DFT results

r²SCAN with spin-orbit coupling run on TlBaBr₃ [Pnma] finished: spin splitting at the top of the valence band with the r2SCAN meta-GGA = 0.000 meV, r2SCAN-calculated Rashba SOC parameter α of the VB edge = 0.00 eV Å, conduction-band-edge spin splitting calculated with r²SCAN = 0.000 meV, CBM Rashba splitting parameter calculated with r²SCAN = 0.00 eV Å, r2SCAN VBM valley splitting = 0.000 meV
r²SCAN with spin-orbit coupling run on BiTeI [P3m1] finished: spin splitting at the top of the valence band with the r2SCAN meta-GGA = 246 meV, r2SCAN-calculated Rashba SOC parameter α of the VB edge = 2.70 eV Å, single-axis spin fraction at the valence band edge in r²SCAN = 50 %, conduction-band-edge spin splitting calculated with r²SCAN = 349 meV, CBM Rashba splitting parameter calculated with r²SCAN = 3.81 eV Å
r²SCAN with spin-orbit coupling run on BiIr₂SbS₂ [P2₁] finished: spin splitting at the top of the valence band with the r2SCAN meta-GGA = 294 meV, r2SCAN-calculated Rashba SOC parameter α of the VB edge = 1.70 eV Å, single-axis spin fraction at the valence band edge in r²SCAN = 98 %, conduction-band-edge spin splitting calculated with r²SCAN = 21 meV, CBM Rashba splitting parameter calculated with r²SCAN = 0.37 eV Å
r²SCAN with spin-orbit coupling run on NaAgBi₂Te₄ [Imma] finished: spin splitting at the top of the valence band with the r2SCAN meta-GGA = 0.000 meV, r2SCAN-calculated Rashba SOC parameter α of the VB edge = 0.00 eV Å, conduction-band-edge spin splitting calculated with r²SCAN = 0.000 meV, CBM Rashba splitting parameter calculated with r²SCAN = 0.00 eV Å, r2SCAN VBM valley splitting = 0.000 meV
r²SCAN with spin-orbit coupling run on RbTlBr₃ [C2/m] finished: spin splitting at the top of the valence band with the r2SCAN meta-GGA = 0.000 meV, r2SCAN-calculated Rashba SOC parameter α of the VB edge = 0.00 eV Å, conduction-band-edge spin splitting calculated with r²SCAN = 0.000 meV, CBM Rashba splitting parameter calculated with r²SCAN = 0.00 eV Å, r2SCAN VBM valley splitting = 0.000 meV
r²SCAN with spin-orbit coupling run on IrTeBr [P3̄m1] finished: spin splitting at the top of the valence band with the r2SCAN meta-GGA = 0.000 meV, r2SCAN-calculated Rashba SOC parameter α of the VB edge = 0.00 eV Å, conduction-band-edge spin splitting calculated with r²SCAN = 0.000 meV, CBM Rashba splitting parameter calculated with r²SCAN = 0.00 eV Å, r2SCAN VBM valley splitting = 0.000 meV
r²SCAN with spin-orbit coupling run on ordered AgTe₀.₅S₁.₅ [Cmc2₁] finished: spin splitting at the top of the valence band with the r2SCAN meta-GGA = 0.000 meV, r2SCAN-calculated Rashba SOC parameter α of the VB edge = 0.03 eV Å, conduction-band-edge spin splitting calculated with r²SCAN = 109 meV, CBM Rashba splitting parameter calculated with r²SCAN = 0.71 eV Å, proportion of conduction band edge spin polarization along one axis, r2SCAN meta-GGA = 92 %
r²SCAN with spin-orbit coupling run on TlMgCl₃ (thallium magnesium chloride) [Pnma] finished: spin splitting at the top of the valence band with the r2SCAN meta-GGA = 0.000 meV, r2SCAN-calculated Rashba SOC parameter α of the VB edge = 0.00 eV Å, conduction-band-edge spin splitting calculated with r²SCAN = 0.000 meV, CBM Rashba splitting parameter calculated with r²SCAN = 0.00 eV Å, r2SCAN VBM valley splitting = 0.000 meV
r²SCAN with spin-orbit coupling run on NaPbBiTe₃ [Cm] finished: spin splitting at the top of the valence band with the r2SCAN meta-GGA = 34 meV, r2SCAN-calculated Rashba SOC parameter α of the VB edge = 1.59 eV Å, single-axis spin fraction at the valence band edge in r²SCAN = 100 %, overall single-axis fraction of the VBM spin texture (r2SCAN) = 100 %, conduction-band-edge spin splitting calculated with r²SCAN = 240 meV
r²SCAN with spin-orbit coupling run on Ra₂AcBiO₆ [Fm3̄m] finished: spin splitting at the top of the valence band with the r2SCAN meta-GGA = 0.000 meV, r2SCAN-calculated Rashba SOC parameter α of the VB edge = 0.00 eV Å, conduction-band-edge spin splitting calculated with r²SCAN = 0.000 meV, CBM Rashba splitting parameter calculated with r²SCAN = 0.00 eV Å, r2SCAN VBM valley splitting = 0.000 meV
r²SCAN with spin-orbit coupling run on BiO(IO3) [P21] finished: spin splitting at the top of the valence band with the r2SCAN meta-GGA = 0.000 meV, conduction-band-edge spin splitting calculated with r²SCAN = 93 meV, CBM Rashba splitting parameter calculated with r²SCAN = 0.47 eV Å, proportion of conduction band edge spin polarization along one axis, r2SCAN meta-GGA = 75 %, r2SCAN overall share of conduction-band-edge spins along a single axis = 69 %
r²SCAN with spin-orbit coupling run on 2H-tungsten ditelluride finished: spin splitting at the top of the valence band with the r2SCAN meta-GGA = 0.000 meV, r2SCAN-calculated Rashba SOC parameter α of the VB edge = 0.00 eV Å, conduction-band-edge spin splitting calculated with r²SCAN = 0.000 meV, CBM Rashba splitting parameter calculated with r²SCAN = 0.00 eV Å, r2SCAN VBM valley splitting = 0.000 meV